crystal & symmetry & case & functional & result & experiment \\
\hline
SrCaPBr & P4/mmm & - & HSE06 & theoretical band gap 0.5 eV & - \\
GaP & R-3m & - & LDA & lattice constant a 3.798 Å; length of lattice vector c 18.91 Å; ρ 4.247 g/cc; nearest-neighbor distance averaged over all atoms 2.273 Å; minimum nearest-neighbour distance 2.197 Å & GaP (cubic, F-43m): density 4.138 g/cm³ (300 K) \\
Al$_{4}$SiO$_{8}$ (001) surface & C2/m & d$_{slab}$ = 7.4 Å & SevenNet-0 (machine-learned potential) & specific surface energy 1.4 J/m^2 & - \\
zincblende gallium(III) nitride (110) surface & F-43m & d$_{slab}$ = 8.0 Å & BLYP & E$_{vac}$ − E$_{CBM}$ 4.2 eV & GaN (P63mc): electron affinity 4.1 eV (n-type) \\
Ge$_{4}$S$_{2}$SeTe & Pm & $\mathrm{Ga_{Ge}}$ (next to 2 S and 1 Se), 6.25% Ga doping & r2SCAN+rVV10 & lattice constant a 4.509 Å; lattice parameter b 3.778 Å; length of lattice vector c 10.98 Å; doped-site bond distance d$_{avg}$, averaged over the 3 nearest neighbours 2.687 Å; per-atom volume change ΔV/V$_{0}$ -1.254 % & - \\
CoNi (10-10) surface & R-3m & d$_{slab}$ = 4.2 Å & EAM (force field) & specific surface energy 2.1 J/m^2 & - \\
yttrium (Y) & - & (0001) thin film, film thickness ~11 Å & PBE & density of states N(E) averaged over approximately E$_{F}$ ± 0.2 eV 2.459 states/eV per atom & - \\
CoNi$_{2}$ (0001) surface & P-3m1 & d$_{slab}$ = 6.0 Å & r²SCAN & electron work function 4.7 eV & - \\
Mg$_{2}$SnSiN$_{4}$ & C2 & $\mathrm{Bi_{Sn}}$, site fraction 1/4 & SCAN & theoretical largest gap near E$_{F}$ 1.163 eV; theoretical energy separation between the highest filled and lowest empty states 0.361 eV & - \\
monoclinic gallium sesquisulfide (010) surface & - & d$_{slab}$ = 13.1 Å & PBE+D3(BJ) & ionization potential (IP) 6.0 eV & - \\
Mg$_{2}$CdHg$_{2}$S$_{5}$ & I-4m2 & - & PBE & theoretical band gap 1.0 eV & - \\
Hf3SiO8 & Cmmm & (010) surface, 9.9 Å film & BLYP & E$_{vac}$ − E$_{CBM}$ 4.8 eV & - \\